DFT results

Calculations on Sc4CoNi2 (I4/mmm) with r2SCAN meta-GGA yield a crystallographic density Dx of 4.96 g/cc, an energy above the convex hull of competing phases of 28 meV per atom, an atomisation energy per atom of 4.65 eV atom⁻¹ and a density of states at the Fermi level of 0.61 per eV per atom. Calculations on In2SiS3 (P-1) with r2SCAN+rVV10 yield a crystallographic density Dx of 3.91 g/cc, an energy above the convex hull of competing phases of 90 meV per atom and an atomisation energy per atom of 3.79 eV atom⁻¹. With r2SCAN meta-GGA, we obtain for CuBS2 (I-42d) a crystallographic density Dx of 4.09 g/cc, an energy above the convex hull of competing phases of -16 meV per atom and an atomisation energy per atom of 4.44 eV atom⁻¹. Calculations on Mg3Te2Se (Cc) with r2SCAN meta-GGA yield a crystallographic density Dx of 3.62 g/cc, an energy above the convex hull of competing phases of 13 meV per atom and an atomisation energy per atom of 3.22 eV atom⁻¹. With HSE06 hybrid DFT, we obtain for Pb7Ni8TiI8O48 (P1) a crystallographic density Dx of 6.51 g/cc and an energy above the convex hull of competing phases of 25 meV per atom. With r2SCAN meta-GGA, we obtain for α-quartz germanium dioxide (P3_221) a crystallographic density Dx of 4.25 g/cc, an energy above the convex hull of competing phases of 58 meV per atom and an atomisation energy per atom of 4.95 eV atom⁻¹. Experiment gives it a density of 4.228 g/cm³ (hexagonal, α-quartz type) and a cohesive energy of 4.9094 eV per atom (hexagonal, 0 K). Calculations on ScPtP (P-6m2) with r2SCAN meta-GGA yield a crystallographic density Dx of 8.84 g/cc, an energy above the convex hull of competing phases of 18 meV per atom, an atomisation energy per atom of 5.70 eV atom⁻¹ and a density of states at the Fermi level of 0.37 per eV per atom. With r2SCAN+rVV10, we obtain for La2Zn5Sn (Cmcm) a crystallographic density Dx of 7.06 g/cc, an energy above the convex hull of competing phases of -1 meV per atom, an atomisation energy per atom of 3.07 eV atom⁻¹ and a density of states at the Fermi level of 0.47 per eV per atom. With HSEsol, we obtain for La11Au12SiBi16 (P1) a crystallographic density Dx of 11.25 g/cc and an energy above the convex hull of competing phases of 58 meV per atom. With r2SCAN+rVV10, we obtain for BaGa4 (I4/mmm) a crystallographic density Dx of 6.29 g/cc, an atomisation energy per atom of 3.40 eV atom⁻¹ and a density of states at the Fermi level of 0.258 per eV per atom. With r2SCAN+U+rVV10, we obtain for Cs3Mo2Cl9 (P6_3/mmc) a crystallographic density Dx of 3.70 g/cc and an energy above the convex hull of competing phases of -79 meV per atom. With r2SCAN+U, we obtain for SrMoO3 (strontium molybdate(IV)) (C2/m) a crystallographic density Dx of 5.99 g/cc and an energy above the convex hull of competing phases of 9 meV per atom. When SrMoO3 (perovskite, Pm-3m) is measured, the density is 6.12 g/cm³ (from unit-cell volume).